Calculated properties

interstitial H in amorphous In-W oxide (In:W = 14:1), 156-atom sample no. 2, Fermi level at the conduction band minimum, against ½H2
functional: HISS
remark: a learned potential made the glass; not checked against measurements; includes a lasting rearrangement of the glass
formation energy of a hydroxyl with two nearby trapped electrons at the most stable site in charge state -1: -0.09 eV